According to MEAM (force field), a tetragonal NiPt(001) slab in #141 (thickness t = 9.5 Å) has a specific surface energy of 2.14 J/m2.